Calculated properties

Q: What does optB88-vdW give for Ba-122 (BaFe₂As₂)?
A: The calculated band gap is 0.00 eV.
When BaFe2As2 (phase not stated) is measured, the band gap is 0 eV (a metal, no gap).

Q: What does HSE06@PBE give for Al2PAs (R3m)?
A: The calculated band gap is 2.05 eV.

Task: estimate the LDA result for BeHg₃Zn₂Te₆ (No. 8).
Answer: calculated band gap 0.00 eV

Q: What does optB88-vdW give for orthorhombic ZnGeN₂ (No. 33) (-0.5% biaxial strain in the (001) plane)?
A: The calculated band gap is 1.67 eV.
Measurements on unstrained ZnGeN2 (orthorhombic, Pna21) find a band gap of 3.3 eV (direct).